Computed values

Pt4S3Se3Te2 (space group Cm), sheet, 1 layer; HSE06+D3(BJ) (remark: doubtful); ionization potential: 5.50 eV
tetragonal Pt2Si, zinc replacing platinum (Zn_{Pt}), substituted fraction x = 1/16; PBEsol; substitution energy: 1.54 eV
W-Mn-Pd compound WMnPd14 (space group P4/mmm), neutral palladium vacancy (V_{Pd}) (site 2 of 5), 32-site supercell, all Δμ = 0 relative to the elemental phases; PBEsol; formation energy: 1.59 eV
Ir-Rh compound IrRh3 (space group I4/mmm), (100) facet, slab thickness = 3.8 Å; r2SCAN; surface energy: 2.72 J/m²
YCuO3 (yttrium copper oxide) (space group Pnma), (100) facet, slab thickness = 6.2 Å; HSE06; electron affinity: 5.10 eV
Au-In-Sn-Bi compound Au4In4SnBi3 (space group Pm); PBEsol; longitudinal speed of sound in a polycrystal: 2.673 km/s; transverse speed of sound in a polycrystal: 1.108 km/s; elastic Debye temperature: 127.1 K
SrLaAgS2Te (space group Cmcm), neutral tellurium on the sulfur site (Te_{S}), 36-site supercell, all Δμ = 0 relative to the elemental phases; PET-MAD-S 1.6 (machine-learned potential); formation energy: 0.84 eV
Ni2GaSi (nickel gallium silicide) (space group P4/mmm); PBEsol; volume: 11.4 Å³ per atom
HfGe (hafnium germanide), film with its surfaces parallel to the (001) planes, ca. 10 Å thick, outermost germanium exchanged for lead; MS-B86bl; work function: 3.85 eV
stannite Ag2ZnSnS4, tantalum replacing tin (Ta_{Sn}), substituted fraction x = 1/4; PBEsol (remark: doubtful); net spin moment of the cell: 0.482 μB; largest spin moment on one atom: 0.253 μB
Ta4SiSe8 (space group F-43m), bismuth replacing silicon (Bi_{Si}), substituted fraction x = 1/4; HSE06; density of states within about 0.4 eV of the Fermi level: 0.453 states/eV per atom
Pb3Se2Te (space group P-3m1); r2SCAN+rVV10 (remark: doubtful: it includes the strain energy of another functional's geometry); formation energy: -0.61 eV per atom
Mg-Ir-In compound MgIr2In (space group Fm-3m), (110) facet, slab thickness = 11.1 Å; optB88-vdW; work function: 4.53 eV
Ru-Rh-Pt compound RuRh7Pt4 (space group P-3m1); HSE06; formation energy: -0.01 eV per atom
Sr-La-Ag compound SrLaAg10 (space group Pmmm), neutral silver vacancy (V_{Ag}) (site 2 of 5), 24-atom supercell; HISS; density of states within about 0.4 eV of the Fermi level: 0.389 states/eV per atom
YZrAs (yttrium zirconium arsenide) (space group P4/nmm), (100) facet, slab thickness = 10.2 Å; HSE06 (remark: doubtful: it includes the strain energy of another functional's geometry); surface energy: 1.45 J/m²
Sb4SeTe5 (space group Imm2), neutral Te-on-Sb antisite (site 4 of 4), 30-atom cell, from the pure elements; HSE06 (remark: doubtful: it includes the strain energy of another functional's geometry); formation energy: -0.68 eV
Li3ClI2 (space group Imm2); BEEF-vdW; calculated smallest direct gap: 4.464 eV
Rb2NiAs2 (rubidium nickel arsenide) (space group Cmcm), (100) facet, slab thickness = 13.5 Å; HSE06; electron affinity: 2.11 eV
BaLiCuAs2 (barium lithium copper arsenide) (space group P4/nmm); HSE03; volume: 21.0 Å³ per atom
La2AgCu (space group Pmn21), (100) surface, 9.4 Å film; r2SCAN+SOC (remark: doubtful: it includes the strain energy of another functional's geometry); surface energy: 0.95 J/m²
Ca-Cu-Al compound CaCu2Al2 (space group I4/mmm), neutral copper vacancy (V_{Cu}) (4-fold site), 30-atom supercell; PBEsol; density of states within about 0.4 eV of the Fermi level: 0.477 states/eV per atom
DyNi2Ge2 (dysprosium nickel germanide) (space group I4/mmm); r2SCAN; net magnetic moment: 0.97 μB per atom
Ga2AlNP2(100) (space group I-4m2), slab thickness = 3.6 Å; r2SCAN+D3(BJ); surface energy: 0.84 J/m²
Ti4CoIr3 (space group Cmmm); r2SCAN; volume: 14.6 Å³ per atom
Co3N (space group P6322), Ge substituting for Co, 1 in 18; r2SCAN (remark: doubtful); substitution energy: 0.91 eV
MgCd2ZnTe4 (magnesium cadmium zinc telluride) (space group Cm); PBEsol; hole mass (harmonic mean over directions): 0.267 m_e; shear modulus (Hill average): 14.31 GPa; Young's modulus (Hill average): 38.52 GPa; highest zone-centre vibration of the computed cell: 266.1 cm⁻¹; energy of mixing from Cd3ZnTe4 and Mg3ZnTe4 in the Cm structure: 0.737 meV/atom; Poisson's ratio (Hill average): 0.345
Ba-Ir-Ga compound BaIr2Ga9 (space group P6/mmm), neutral barium on the iridium site (Ba_{Ir}), 24-site supercell, all Δμ = 0 relative to the elemental phases; r2SCAN; formation energy: 10.30 eV
Sr2Ag2ZrSe4S (space group Cm); SevenNet-0+D3(BJ) (machine-learned potential); volume: 24.1 Å³ per atom
La2Ru3Ni (space group R-3m); PBEsol+DMFT; largest lasting moment of a d shell in the paramagnet: 0.172 μB; largest instantaneous moment of a d shell: 1.563 μB; mass enhancement of the quasiparticles: 1.252
RbBS2(11-20) (space group R-3c), slab thickness = 7.9 Å; HSE06; surface energy: 0.20 J/m²
Sn4S5SeTe2 (space group Pm), bromine replacing sulfur (Br_{S}) (site 5 of 5), substituted fraction x = 1/10; r2SCAN+SOC (remark: doubtful: it includes the strain energy of another functional's geometry); substitution energy: -0.25 eV